Calculated properties

PtPbSr2O6 in P21/c / r2SCAN meta-GGA / formation energy: -1.8 eV per atom
LuKCs2I6 in Fm-3m / r2SCAN+rVV10 shifted to the HSE06 gap / refractive index at long wavelengths: 1.84 / electronic permittivity: 3.37 / refractive index at 589 nm: 1.89 / Abbe number: 22 / onset of direct absorption at 1 per μm: 4.78 eV / theoretical onset above band gap: 0.23 eV
Ga3AgPt4Ca2 in P-4m2 / r2SCAN meta-GGA / theoretical band gap: 0.0 eV
C19H15NO2S in P-1 / r2SCAN+rVV10 / quadrupole coupling size (S): 9.55 MHz / highest NQR line (S): 4.79 MHz
ZrTa4Mo5 in P4/mmm / r2SCAN meta-GGA / states at Fermi level with spin-orbit coupling: 0.85 per eV per atom
NiY6Se3S2 in C2/m / r2SCAN meta-GGA (remark: metallic, and in good metals electrons carry most of the heat) / bulk over shear modulus: 1.53 / longitudinal sound speed: 5.07 km/s / transverse sound speed: 3.00 km/s / mean sound speed: 3.32 km/s / Debye temperature: 347 K / minimum lattice thermal conductivity: 0.76 W/(m K)
rock-salt lanthanum arsenide / r2SCAN+rVV10 / interband ε2 (0.5 eV): 8.9 / interband ε2 (0.75 eV): 10 / interband ε2 (1 eV): 9.3 / interband ε2 (1.25 eV): 8.7 / interband ε2 (1.5 eV): 8.5 / interband ε2 (2 eV): 8.4
gamma-sodium molybdate / r2SCAN meta-GGA / mean electron effective mass: 2.40 electron masses
Ga5Ba2Ge in Cmcm / r2SCAN meta-GGA / absorption of a small sphere in water (400 to 700 nm): 13 μm²/μm³ / absorption of a small sphere in water (700 to 1350 nm): 4.5 μm²/μm³
Mg2Zn2Al in P4/mbm / r2SCAN meta-GGA / shear modulus: 30.9 GPa / Young's modulus: 79.4 GPa / Poisson ratio: 0.29 / density: 3.79 g/cm³ / hydrostatic bulk modulus: 61.2 GPa / universal anisotropy index: 0.09
Cu3Sc5 in P4/mmm / r2SCAN meta-GGA / states at the Fermi level per eV per atom of its element (Sc 3d): 0.94 / states at the Fermi level per eV per atom of its element (Cu 3d): 0.12
FeLaCaSbO6 in P1 / HSE06 hybrid DFT / sizes of the largest moments within atomic spheres (Fe): 3.44 μB
BaMoO6Se in P21/c / r2SCAN meta-GGA / elastic constant (C46): -4.1 GPa
CdSnSb2 in I-42d / r2SCAN+rVV10 / states at Fermi level with spin-orbit coupling: 0.001 per eV per atom
VCrMnS4 in Cm / r2SCAN meta-GGA / elastic constant (C46): 2.8 GPa
IrMgGe in Pnma / r2SCAN meta-GGA / field gradient Vzz (Mg): -1.51 ×10²¹ V/m² / field gradient's asymmetry (Mg): 0.17 / quadrupole coupling size (Mg): 7.27 MHz / highest NQR line (Mg): 2.17 MHz / field gradient Vzz (Ge): 10.3 ×10²¹ V/m² / field gradient's asymmetry (Ge): 0.24
Sc2Nb4Si3C3 in C2/c / r2SCAN meta-GGA / mean Bader basin volume (Sc): 10.1 Å³ / mean Bader basin volume (Nb): 13.2 Å³ / mean Bader basin volume (Si): 21.0 Å³ / mean Bader basin volume (C): 12.5 Å³
AgPt3Ba6 in P21/m / r2SCAN meta-GGA / theoretical band gap: 0.0 eV
AgPbBiF6 in P-31c / r2SCAN meta-GGA / electron mass (in the ab plane): 1.1 m_e / electron mass (along c): 1.1 m_e
SnIrP in P21/c / r2SCAN meta-GGA / interband ε2 (0.5 eV): 66 / interband ε2 (0.75 eV): 49 / interband ε2 (1 eV): 28 / interband ε2 (1.25 eV): 19 / interband ε2 (1.5 eV): 15 / interband ε2 (2 eV): 8.7
InAg3 in I4/mmm / r2SCAN meta-GGA / formation energy: 0.0 eV per atom
Pd9Hf2La in P4/mmm / r2SCAN meta-GGA / volume: 17 Å³ per atom
Fe3O5B ludwigite in Pnma / r2SCAN+U / hole mass (along b): 1.9 m_e
ZnRuFe2N in P4/mmm, ruthenium-99 Mössbauer spectra / r2SCAN meta-GGA / isomer shift against Ru metal (Ru): -0.51 mm/s / quadrupole coupling (Ru): 0.12 mm/s / field gradient Vzz (Ru): 1.52 ×10²¹ V/m² / field gradient's asymmetry (Ru): 0.00